Computed values

Task: estimate the RPBE result for Al-substituting S at the [001] symmetric tilt Σ5 (310) grain boundary in CsCl-type RuAl (areal solute density 1/0.84 nm⁻²) (remark: not checked against measurements).
Answer: impurity segregation energy at the most favourable site with respect to a substitutional lattice site in bulk RuAl (negative = exothermic) -0.96 eV